Simulation summary

amorphous SiO₂ film surface with an areal OH density of 4.1/nm², reaction O-H* + Hf(NEtMe)4 → O-Hf(NEtMe)3* + HNEtMe (Hf(NEtMe)4 = tetrakis(ethylmethylamido)hafnium) at a full inhibitor layer of bis(dimethylamino)dimethylsilane (bound by SiMe2(NMe2)2 + H* → SiC4H12N* + C2H7N; 2.1 per nm²), less one molecule per cell,, 1.45 nm² cell / r²SCAN+rVV10 (remark: not checked against measurements; one patch of a glass that a learned potential made; the reference layer relaxed to a lower form; the slab has a lower form) / transition-state energy (relative to the separated reactants) -0.64 eV / activation barrier (from the adsorbed state) 0.25 eV / reaction energy (from the separated reactants to the adsorbed products) -1.95 eV / reaction energy (from the separated reactants to the separated products) -1.36 eV